| compound | case | method | remark | initial-state O 1s binding-energy shift (relative to its element's mean in the defect-free film) [eV] | initial-state O 1s binding-energy shift (relative to the same atom without the defect) [eV] |
|---|---|---|---|---|---|
| amorphous ternary oxide containing indium and gallium in a mole ratio of 3 to 1 | O atom (bonded to 2 In and 1 Ga; 2.96 Å from the defect) at interstitial H (charge -1; as H on metal; nearest metals Ga at 1.7 Å, In at 2.3 Å, Ga at 2.9 Å, Ga at 3.2 Å and In at 3.3 Å) | DFT-r2SCAN | not checked against measurements; a learned potential made the glass; usually not the lowest form at this charge; without the cell's charged background, about 0.2 eV higher per unit of positive charge; with the core hole its sign may differ | -0.15 | -0.05 |